EAM (force field) gives Ag<sub>5</sub>Pd<sub>4</sub> (Immm) (ε<sub>biax</sub> = +1.5% in the (100) plane) an E<sub>strain</sub> of 4.198 meV atom⁻¹ and an average of the two in-plane principal stresses (tension taken as positive) of 2.774 GPa.
SevenNet-0 (machine-learned potential) predicts that Sn<sub>2</sub>NiCu<sub>4</sub>Ag (Pm) (ε<sub>biax</sub> = +2% in the (010) plane) has an E<sub>strain</sub> of 3.239 meV atom⁻¹ and an average of the two in-plane principal stresses (tension taken as positive) of 1.536 GPa.
DFT (PBEsol) predicts that CdHgOTe (P-4) (-1.5% biaxial strain in the (001) plane) has an E<sub>strain</sub> of 1.108 meV atom⁻¹ and an average of the two in-plane principal stresses (tension taken as positive) of -0.457 GPa.
GFN1-xTB (tight binding) gives ordered In<sub>0.5</sub>Ga<sub>0.25</sub>Al<sub>0.25</sub>N (Amm2) (+0.5% axial strain in the [100] direction) an E<sub>strain</sub> of 0.124 meV atom⁻¹ and an axial stress under uniaxial loading (tensile positive) of 0.548 GPa.
HSE06 hybrid DFT gives ZrHf<sub>4</sub>N<sub>4</sub> (I4/m) (under biaxial strain of -1.5% in the (001) plane, other dimensions fixed) an E<sub>strain</sub> of 10.51 meV atom⁻¹ and an average of the two in-plane principal stresses (tension taken as positive) of -8.877 GPa.
r2SCAN meta-GGA predicts that famatinite-type In<sub>0.75</sub>Ga<sub>0.25</sub>As (+3% axial strain in the [001] direction) has an E<sub>strain</sub> of 4.430 meV atom⁻¹ and an axial stress under uniaxial loading (tensile positive) of 1.829 GPa.
MACE-MPA-0 (machine-learned potential) gives UPd5Al2 (I4/mmm) (+2.25% biaxial strain in the (110) plane) an E<sub>strain</sub> of 7.293 meV atom⁻¹ and an average of the two in-plane principal stresses (tension taken as positive) of 3.336 GPa.
CHGNet 0.3.0 (machine-learned potential) gives Cu<sub>4</sub>Ti<sub>2</sub>HfSi<sub>4</sub> (Imm2) (ε<sub>biax</sub> = -0.5% in the (010) plane) an E<sub>strain</sub> of 0.453 meV atom⁻¹ and an average of the two in-plane principal stresses (tension taken as positive) of -0.969 GPa.
r2SCAN meta-GGA predicts that ordered Si<sub>0.5</sub>Ge<sub>0.25</sub>Sn<sub>0.25</sub> (P2/m) (under biaxial strain of +1.5% in the (010) plane, other dimensions fixed) has an E<sub>strain</sub> of 5.442 meV atom⁻¹ and an average of the two in-plane principal stresses (tension taken as positive) of 2.457 GPa.
PET-OMat-S (machine-learned potential) predicts that Ni<sub>3</sub>Cr (Pmmm) (under biaxial strain of +1.5% in the (001) plane, other dimensions fixed) has an E<sub>strain</sub> of 7.366 meV atom⁻¹ and an average of the two in-plane principal stresses (tension taken as positive) of 7.031 GPa.
r2SCAN meta-GGA gives NbZnF<sub>6</sub> (Fm-3m) (ε<sub>biax</sub> = -0.5% in the (001) plane) an E<sub>strain</sub> of 0.749 meV atom⁻¹ and an average of the two in-plane principal stresses (tension taken as positive) of -1.157 GPa.
PET-OMat-S (machine-learned potential) predicts that Nb4Mo3Ru (Pmmm) (-1% biaxial strain in the (001) plane) has an E<sub>strain</sub> of 3.324 meV atom⁻¹ and an average of the two in-plane principal stresses (tension taken as positive) of -3.244 GPa.
HSE06 hybrid DFT predicts that Sc<sub>2</sub>O<sub>3</sub> (Pbca) (ε<sub>biax</sub> = +3.6% in the (100) plane) (remark: doubtful: two programs disagree under PBEsol) has an E<sub>strain</sub> of 27.83 meV atom⁻¹.
PET-OMat-S (machine-learned potential) gives Zn<sub>6</sub>STe<sub>5</sub> (P3m1) (ε<sub>biax</sub> = -3% in the (10-10) plane) an E<sub>strain</sub> of 13.53 meV atom⁻¹ and an average of the two in-plane principal stresses (tension taken as positive) of -2.675 GPa.
MACE-MPA-0 (machine-learned potential) gives MgBaF<sub>4</sub> (Cmcm) (+3% axial strain in the [010] direction) an E<sub>strain</sub> of 2.191 meV atom⁻¹ and an axial stress under uniaxial loading (tensile positive) of 1.521 GPa.
MACE-MPA-0 (machine-learned potential) gives BiAuCs<sub>2</sub> (Cmcm) (ε<sub>biax</sub> = -1.5% in the (100) plane) an E<sub>strain</sub> of 1.729 meV atom⁻¹ and an average of the two in-plane principal stresses (tension taken as positive) of -0.400 GPa.